{"compound": "N3NbTi2", "space_group": "Immm, no. 71", "system": "ε_biax = +1.5% in the (001) plane", "method": "PBEsol", "cell volume per atom [Å³/atom]": 9.9}